PdPt3Ge4 (Pm, No. 6); DFT (PBEsol); crystallographic density Dx: 12.67 g/cm^3; average nearest-neighbor distance: 2.487 Å; lattice parameter along the a axis: 5.740 Å; b-axis lattice constant: 3.669 Å; unit-cell edge length c: 6.115 Å; cell angle beta (conventional cell): 90.07 °